Simulation summary

trigonal intermetallic SrAl$_{2}$Sn$_{2}$ (space group P$\bar{3}$m1)
functional: r2SCAN meta-GGA
ρλ along the worst axis: 154 ×10⁻¹⁶ Ω m²

Mg2NiIr3Ge4 (space group P-4m2)
functional: r2SCAN meta-GGA
ρλ along the worst axis: 32.7 ×10⁻¹⁶ Ω m²

orthorhombic hafnium titanium germanide HfTiGe$_{4}$ (space group Amm2)
functional: r2SCAN meta-GGA
ρλ along the worst axis: 56.7 ×10⁻¹⁶ Ω m²

tetragonal intermetallic MoPt$_{12}$Al$_{3}$ (space group P4/mmm)
functional: r2SCAN meta-GGA
ρλ along the worst axis: 33.9 ×10⁻¹⁶ Ω m²
degree of transport spin polarisation: 13 %

monoclinic intermetallic Au$_{6}$Ga$_{2}$Sn (space group C2/m)
functional: r2SCAN meta-GGA
ρλ along the worst axis: 17.4 ×10⁻¹⁶ Ω m²

orthorhombic Sc$_{3}$OS (space group Cmcm)
functional: r2SCAN meta-GGA
ρλ along the worst axis: 29.5 ×10⁻¹⁶ Ω m²

monoclinic zirconium copper antimonide Zr$_{2}$CuSb (space group P2$_{1}$/m)
functional: r2SCAN meta-GGA
ρλ along the worst axis: 31.6 ×10⁻¹⁶ Ω m²

ScZrTi (space group P-6m2)
functional: r2SCAN meta-GGA
ρλ along the worst axis: 18.5 ×10⁻¹⁶ Ω m²
degree of transport spin polarisation: -44 %

Sc2MnFeGe2 (space group Ibam)
functional: r2SCAN meta-GGA
ρλ along the worst axis: 87.7 ×10⁻¹⁶ Ω m²

MAX-phase V$_{2}$GaC
functional: r2SCAN meta-GGA
ρλ along the worst axis: 18.7 ×10⁻¹⁶ Ω m²

Nb$_{2}$AlC MAX phase (space group P6$_{3}$/mmc)
functional: r2SCAN meta-GGA
ρλ along the worst axis: 42.3 ×10⁻¹⁶ Ω m²

CaMgAu (space group P4/nmm)
functional: r2SCAN meta-GGA
ρλ along the worst axis: 20.6 ×10⁻¹⁶ Ω m²

MoCrB2 (space group I41md)
functional: r2SCAN meta-GGA
ρλ along the worst axis: 17.7 ×10⁻¹⁶ Ω m²

tetragonal lanthanum nickel rhodium arsenide LaNiRhAs$_{2}$ (space group P4/nmm)
functional: r2SCAN meta-GGA
ρλ along the worst axis: 47.3 ×10⁻¹⁶ Ω m²

tetragonal intermetallic Zr$_{4}$NbRu$_{5}$ (space group P4/mmm)
functional: r2SCAN meta-GGA
ρλ along the worst axis: 27.4 ×10⁻¹⁶ Ω m²
degree of transport spin polarisation: -2 %

rhombohedral intermetallic La$_{3}$RhPt$_{8}$ (space group R$\bar{3}$m)
functional: r2SCAN meta-GGA
ρλ along the worst axis: 30.3 ×10⁻¹⁶ Ω m²

hexagonal Y$_{2}$CSb (space group P6$_{3}$/mmc)
functional: r2SCAN meta-GGA
ρλ along the worst axis: 412 ×10⁻¹⁶ Ω m²

rhombohedral intermetallic Sc$_{2}$CoZn$_{3}$ (space group R$\bar{3}$m)
functional: r2SCAN meta-GGA
ρλ along the worst axis: 18.1 ×10⁻¹⁶ Ω m²
degree of transport spin polarisation: 22 %

trigonal intermetallic Ni$_{2}$ZnIn$_{2}$ (space group P$\bar{3}$m1)
functional: r2SCAN meta-GGA
ρλ along the worst axis: 13.4 ×10⁻¹⁶ Ω m²

orthorhombic intermetallic ZrW$_{14}$Mo (space group Cmmm)
functional: r2SCAN meta-GGA
ρλ along the worst axis: 11.7 ×10⁻¹⁶ Ω m²

tetragonal copper zinc germanide Cu$_{12}$ZnGe$_{3}$ (space group P4/mmm)
functional: r2SCAN meta-GGA
ρλ along the worst axis: 10.5 ×10⁻¹⁶ Ω m²

orthorhombic intermetallic La$_{2}$NiAu$_{3}$ (space group Pmm2)
functional: r2SCAN meta-GGA
ρλ along the worst axis: 17.1 ×10⁻¹⁶ Ω m²

orthorhombic scandium nickel germanide Sc$_{2}$Ni$_{2}$Ge (space group Immm)
functional: r2SCAN meta-GGA
ρλ along the worst axis: 29.4 ×10⁻¹⁶ Ω m²

tetragonal intermetallic FeRh$_{4}$CuAl$_{2}$ (space group P4/mmm)
functional: r2SCAN meta-GGA
ρλ along the worst axis: 14.8 ×10⁻¹⁶ Ω m²
degree of transport spin polarisation: 45 %

orthorhombic intermetallic Mo$_{5}$CoRh$_{6}$ (space group Immm)
functional: r2SCAN meta-GGA
ρλ along the worst axis: 13.4 ×10⁻¹⁶ Ω m²
degree of transport spin polarisation: -22 %

trigonal calcium yttrium nickel phosphide CaYNi$_{2}$P$_{2}$ (space group P$\bar{3}$m1)
functional: r2SCAN meta-GGA
ρλ along the worst axis: 747 ×10⁻¹⁶ Ω m²

orthorhombic nickel rhodium sulfide NiRh$_{2}$S$_{4}$ (space group Imma)
functional: r2SCAN meta-GGA
ρλ along the worst axis: 23.7 ×10⁻¹⁶ Ω m²

rhombohedral intermetallic SrNi$_{2}$In (space group R3m)
functional: r2SCAN meta-GGA
ρλ along the worst axis: 37.6 ×10⁻¹⁶ Ω m²
degree of transport spin polarisation: 66 %

parkerite-type Ni$_{3}$Bi$_{2}$Se$_{2}$
functional: r2SCAN meta-GGA
ρλ along the worst axis: 32.1 ×10⁻¹⁶ Ω m²

rhombohedral strontium palladium silicide SrPd$_{12}$Si$_{6}$ (space group R$\bar{3}$m)
functional: r2SCAN meta-GGA
ρλ along the worst axis: 21.4 ×10⁻¹⁶ Ω m²

orthorhombic copper manganese hafnium selenide CuMnHfSe$_{4}$ (space group Imma)
functional: r2SCAN meta-GGA
ρλ along the worst axis: 64.2 ×10⁻¹⁶ Ω m²
degree of transport spin polarisation: 99 %

EuPdTeO6 (space group P312)
functional: r2SCAN meta-GGA
ρλ along the worst axis: 126 ×10⁻¹⁶ Ω m²
degree of transport spin polarisation: 100 %